Computed values

Q: What does DFT-r2SCAN give for ScIrGa intermetallic [Pnma, no. 62]?
A: The σ<sub>abs</sub>/V for a small spherical nanoparticle in water at λ = 400–700 nm is 14 μm²/μm³ and the σ<sub>abs</sub>/V for a small spherical nanoparticle in water at λ = 700–1350 nm is 5.2 μm²/μm³.

Q: What does DFT-r2SCAN give for Hf<sub>3</sub>TaFe<sub>8</sub> intermetallic [R3m, no. 160]?
A: The average Bader charge of Hf is 1.35 e, the average Bader charge of Ta is 0.66 e and the average Bader charge of Fe is -0.59 e.

Q: What does DFT-r2SCAN give for V2CoNiIr2Al2 [P-4m2]?
A: The nearest-neighbour bond length d(V–Co) is 2.55 Å, the nearest-neighbour bond length d(V–Ir) is 2.55 Å, the nearest-neighbour bond length d(Ir–Al) is 2.56 Å and the nearest-neighbour bond length d(Ni–Al) is 2.56 Å.

Q: What does r2SCAN+rVV10 give for cesium samarium magnesium telluride (CsSmMgTe<sub>3</sub>) [Cmcm, no. 63] (remark: 4f levels left out)?
A: The computed E<sub>g</sub>^dir is 2.05 eV, the computed band gap in the presence of spin-orbit coupling is 1.68 eV and the computed minimum direct band gap with spin-orbit coupling is 1.80 eV.

Q: What does DFT-r2SCAN give for the 193Ir Mössbauer spectrum of hafnium iridium germanide (Hf<sub>2</sub>IrGe<sub>2</sub>) [C2/m, no. 12]?
A: The iridium isomer shift referenced to metallic iridium is 0.75 mm/s.

Task: estimate the DFT-r2SCAN result for CaCu<sub>2</sub>Al<sub>3</sub> intermetallic [Cmcm, no. 63].
Answer: average interband dielectric loss factor ε″ over the 800–2500 nm band 30

Task: estimate the DFT-r2SCAN result for La<sub>3</sub>Zn<sub>22</sub> intermetallic [I4<sub>1</sub>/amd, no. 141].
Answer: shortest Zn–Zn bond length 2.55 Å and nearest-neighbour bond length d(La–Zn) 3.12 Å

Q: What does r2SCAN+U give for FeTi2O5 [C2/c]?
A: The electron occupation of the 3d subshell per iron atom is 6.1, the Fe 3d-band center vs. VBM (occupied states) is -3.55 eV, the electron occupation of the 3d subshell per titanium atom is 1.9, the Ti 3d-band center vs. VBM (occupied states) is -4.99 eV, the electron occupation of the 2p subshell per oxygen atom is 5.0 and the O 2p-band center vs. VBM (occupied states) is -4.30 eV.